Calculated properties

Crystal & Space group & Case & Functional & Remark & Result \\
\hline
Y/Ta co-doped tetragonal Hf0.5Zr0.5O2 (P42/nmc) with 3.12% Y and 3.12% Ta on the cation sites & - & zero pressure, one Hf15Zr15YTaO64 SQS & r²SCAN & not checked against measurements & shortest edge length of the pseudo-cubic unit cell 5.080 Å; bpc (apc ≤ bpc ≤ cpc) 5.083 Å; largest of the three pseudocubic cell lengths 5.225 Å \\
amorphous SiOC (9 at.% C, no H, modeled as Si42C10O64) & - & reaction Si-O + HCl → Si-Cl + H-O of one molecule with one Si-O bond, attack at the Si of one SiO3C1 unit, 1.66 Å bond taken as typical, leaving O shared by 2 Si with a bridging angle of 129° & r2SCAN+rVV10 & barely checked against measurements; the glass is a bond-switching model; probably about 0.2 eV too low, to judge by coupled cluster on molecules & reaction barrier measured from the free molecule and the empty glass 1.76 eV; reaction barrier measured from the molecule's most stable state beside the bond 2.19 eV \\
YAG (Al5Y3O12) & - & Ge replacing Y, under the most favourable growth conditions for the dopant, Δμ_Ge = 0 eV and Δμ_Y = -5.75 eV relative to the elemental phases & r2SCAN with HSE06 band edges & not checked against measurements & defect formation energy ΔHD,q (q = +1, EF = EV) -0.49 eV; defect formation energy ΔHD,q (q = 0, EF = EV) 2.77 eV; defect formation energy ΔHD,q (q = -1, EF = EV) 5.97 eV; formation energy with the Fermi level at midgap 2.63 eV \\
diamond-cubic Ge & Fd-3m, cubic & Si–N defect pair (Si_Ge–N_Ge), μ_tot(q = 0) = 1 μB, μ_tot(q = -1) = 0 μB & HSE06 + one-dimensional multiphonon theory & the carrier changes its orbital on the way; from an extrapolated curve; such values missed their lab check badly, and real capture can be far faster & electron capture cross-section σn at 300 K via direct multiphonon emission, defect charge q = 0 before capture 1.4e-14 cm²; electron capture cross-section σn at 150 K via direct multiphonon emission, defect charge q = 0 before capture 6e-15 cm²; electron capture cross-section σn at 450 K via direct multiphonon emission, defect charge q = 0 before capture 1.7e-14 cm²; electron capture coefficient Cn at 300 K by direct multiphonon capture, initial charge state 0 3.5e-07 cm³/s; Ea of the electron capture cross section around 300 K, defect initially in charge state 0 0.02 eV \\
NH2(ads) → NH(ads) + H(ads) on Ir(111) with a preadsorbed NH density of 7.8 nm⁻² & - & periodic surface cell of 1.03 square nanometres & optB88-vdW//rev-vdW-DF2 & not checked against measurements & energy of reaction with all species adsorbed separately 0.49 eV \\
Si2N2O & Cmc2_1, orthorhombic & H–N defect pair (H_i–N_O), charge state 0, Cs symmetry & RPBE at r2SCAN's lattice & - & length of the defect's N-H bond 1.018 Å \\
a-SiO2 with a surface OH coverage of 4.1 per nm² & - & H2 adsorbed on a full inhibitor layer of 1,2,4-triazole (bound by triazole + OH* → C2H2N3* + H2O; 3.4 per nm²), 1.45 nm² periodic slab, gas held at 10 Pa & transition-state theory on ωB97M-V//r2SCAN+rVV10 & r2SCAN+rVV10 missed its lab check on layers' densities and losses; one patch of a glass that a learned potential made; the slab has a lower form & common logarithm of the fraction of sites occupied by the intact molecule at equilibrium at 250 °C, disregarding reactions -8.0 \\
HF-induced splitting of Si(OH)3-OSiH3 (SiO2 model cluster) at its Si–O bond with H3O⁺ as co-reactant under aqueous conditions & - & reactants plus 3 explicit H2O, preformed etchant complex conc. 1 M, associative mechanism & LC-ωPBE-D3(BJ)/SMD//B3LYP-D4 & this method missed its lab check; the change with temperature is unreliable & log10(k_Eyring/s⁻¹) per bond at 80 °C with 1 mol/L pre-associated etchant 1.2 \\